First-principles data

Ti2SiCrC4 [P3m1] by MACE-MPA-0 (machine-learned potential) -> elastic constant C44 53.18 GPa, Poisson's ratio (Hill average) 0.321, longitudinal speed of sound in a polycrystal 7.801 km/s, transverse speed of sound in a polycrystal 4.009 km/s, elastic Debye temperature 587.4 K
Ni<sub>2</sub>AgSn [Amm2, no. 38] by SevenNet-0 (machine-learned potential) (remark: doubtful: it relaxed to a cell whose proportions differ from the given one's by over 8%) -> formation energy -0.01 eV/atom
TlBiS<sub>2</sub> (thallium bismuth sulfide) [R3m, no. 160] by PET-OMat-S (machine-learned potential) -> formation energy -0.41 eV/atom
NbSnSe<sub>4</sub>, freestanding sheet by r2SCAN -> density of states within about 0.2 eV of the Fermi level 0.452 states/eV per atom
Ba2YNbO6 [Fm-3m], +2.4% biaxial strain in the (001) plane by r2SCAN -> lowest optical phonon at the zone centre (negative if imaginary) -80.20 cm⁻¹
Cs<sub>3</sub>Cl<sub>2</sub>Br [P-6m2, no. 187] by LDA -> volume 40.0 Å³/atom
Hf<sub>3</sub>V<sub>2</sub>In<sub>3</sub> [Immm, no. 71] by HSE03 -> density of states within about 0.2 eV of the Fermi level 0.700 states/eV per atom
GaAlPAs [P3m1, no. 156], (0001) biaxial strain, ε = +3% by GW (G₀W₀@PBE) -> calculated band gap 1.26 eV
Au3Ni4 [C2/m], spins ferromagnetic by r2SCAN -> volume 13.6 Å³/atom
Au<sub>3</sub>Al [I4/mmm, no. 139], fixed Pd<sub>3</sub>Al cell by r2SCAN -> mean distance to the nearest neighbour 2.705 Å, mean distance from the Au site to its 12 nearest neighbours 2.749 Å
BaAl<sub>2</sub>S<sub>4</sub> (barium thioaluminate) [I422, no. 97] by vdW-DF2 -> formation energy -1.79 eV/atom
L12 TaIr3 [Pm-3m] by optB88-vdW -> formation energy -0.69 eV/atom
Nb<sub>2</sub>Ta<sub>2</sub>S<sub>7</sub>Te [Pm, no. 6], fixed Nb<sub>2</sub>Re<sub>2</sub>S<sub>7</sub>Te cell by TASK -> density of states within about 0.4 eV of the Fermi level 0.550 states/eV per atom
MgBi<sub>2</sub>O<sub>6</sub> [Cmmm, no. 65] by PBEsol -> volume 13.0 Å³/atom
Au<sub>5</sub>Si<sub>3</sub> [P4/mmm, no. 123] by r2SCAN -> formation energy 0.26 eV/atom
CaBAsO5 [P3121] by PBEsol -> mean electron effective mass 0.53 m_e
Sr<sub>2</sub>ScNbO<sub>6</sub> [Fm-3m, no. 225] by SevenNet-l3i5 (machine-learned potential) -> longitudinal speed of sound in a polycrystal 7.294 km/s, transverse speed of sound in a polycrystal 4.120 km/s, elastic Debye temperature 569.7 K
Ti<sub>4</sub>SnSiN<sub>2</sub> [P-6m2, no. 187] by r2SCAN -> density of states within about 0.2 eV of the Fermi level 0.540 states/eV per atom, shear modulus (Hill average) 94.65 GPa, Young's modulus (Hill average) 239.5 GPa, elastic constant C11 261.4 GPa, elastic constant C12 100.6 GPa, elastic constant C13 127.3 GPa
PdPtZnTe<sub>6</sub> [P312, no. 149], fixed PdPtNiTe<sub>6</sub> cell by HSEsol -> calculated band gap 0.00 eV
Ag<sub>2</sub>CuIn<sub>2</sub> [C2/m, no. 12], (010) biaxial strain, ε = +3% by r2SCAN -> density of states within about 0.2 eV of the Fermi level 0.297 states/eV per atom, energy relative to the unstrained cell 10.66 meV/atom, mean in-plane stress, positive in tension 2.812 GPa
TaV<sub>5</sub>Rh<sub>2</sub> [P-4m2, no. 115], (001) biaxial strain, ε = +1% by HSE06 -> calculated band gap 0.00 eV
CdPb<sub>4</sub>Te<sub>5</sub> [I4/mmm, no. 139] by r2SCAN -> volume 33.7 Å³/atom
LaYO<sub>3</sub> (lanthanum yttrium oxide) [Imma, no. 74], (100) biaxial strain, ε = +1% by HSE06 -> mean electron effective mass 0.64 m_e
SrLuFe<sub>2</sub>O<sub>5</sub> [P4/mmm, no. 123] by HISS -> net magnetic moment 1.00 μB/atom